DFT results

HSE06 predicts that a silicon vacancy (V_Si) in the vicinity of the Si(001)-Al2O3 interface (3.0 Å into the Si from interface 2, the lower (001) face of Si against Al2O3, at a site bonded to 4 Si, Fermi level at the VBM of Si, against Si) (remark: one site in one model; includes a wider rearrangement of the stack; not converged with the cell's size; an unsure charge correction; not checked against measurements) has a formation energy (charge -4) of 8.15 eV.

r2SCAN+rVV10//rev-vdW-DF2 predicts that cyclo-CCHCHCHCH_ads at the Pt(111) surface (remark: the same calculation in rev-vdW-DF2 missed its lab check) has a formation energy (against CH4(g) and H2(g)) of 5.53 eV.

r2SCAN predicts that substitutional nitrogen (N_O) near the interface in an amorphous SiO2-on-InGaZnO4 stack, both layers amorphous (0.8 Å into the amorphous InGaZnO4 from interface 1, at a site bonded to 1 Ga + 1 In + 1 Si, Fermi level at the VBM of amorphous InGaZnO4, against N2 molecules and O2 molecules) (remark: one site in one model; includes a wider rearrangement of the stack; not checked against measurements) has a formation energy (charge +1) of 3.83 eV.

RPBE//rev-vdW-DF2 gives NH2NH adsorbed on Mo(110) precovered with 12.5 CO per nm² (1.12 nm² cell) (remark: the same calculation in rev-vdW-DF2 missed its lab check on clean surfaces) a formation energy (against NH3(g) and H2(g)) of 2.01 eV and a change in adsorption energy from the clean surface (positive if weaker) of 1.45 eV.

HISS gives Hf at the Si site near the interface of orthorhombic Hf0.5Zr0.5O2(100) on a-SiO2 (6.0 Å into the amorphous SiO2 from interface 2, at a site bonded to 4 O, Fermi level at the VBM of orthorhombic Hf0.5Zr0.5O2, against hcp Hf and Si) (remark: one site in one model; a hybrid's energy for a metal is a doubtful reference; not checked against measurements) a formation energy (charge 0) of -0.17 eV.

HISS predicts that C_i near the SiO2/Si(001) interface in model 2 (1.3 Å into the Si from interface 1, bonded to 3 Si at charge +1, bonded to 3 Si at charge -2, Fermi level at the VBM of Si, against graphite) (remark: one site in one model; its rebonding leaves an atom further out short of a bond; not checked against measurements) has a formation energy (charge -2) of 5.82 eV.

optB88-vdW//rev-vdW-DF2 gives COOH* on PF3-precovered Ir(111), 2.9 PF3 nm⁻² (1.03 nm² cell) (remark: the same calculation in rev-vdW-DF2 missed its lab check on clean surfaces) a formation energy (against H2O(g), CH4(g) and H2(g)) of 0.86 eV and a change in adsorption energy from the clean surface (positive if weaker) of -0.12 eV.

rev-vdW-DF2 gives RuO adsorbed on Al/Ru-terminated RuAl(110) (remark: this method missed its lab check; some starts fell apart, so it may be short-lived) a formation energy (against Ru(s), H2O(g) and H2(g)) of 1.30 eV.